* NaLu₂PS₂ (No. 166): r2SCAN ε∞ (r2SCAN) 7.08
* Ba3AsAt3 (Pmmm): r2SCAN ε∞ (r2SCAN) 4.81
* Na2GeP2S6 (P312): r2SCAN ε∞ (r2SCAN) 5.38
* Rb₂SiBrF₅ (No. 129): r2SCAN ε∞ (r2SCAN) 2.07
* LiCuO (I4/mmm): r2SCAN ε∞ (r2SCAN) 5.36
* Pb2ThSi2O8 (P3): r2SCAN ε∞ (r2SCAN) 3.90
* ScAl(OH)₆ (No. 146): r2SCAN ε∞ (r2SCAN) 2.92
* rock-salt AgCl (Fm-3m): r2SCAN ε∞ (r2SCAN) 4.63; vs observed: electronic permittivity 4 (square of refractive index)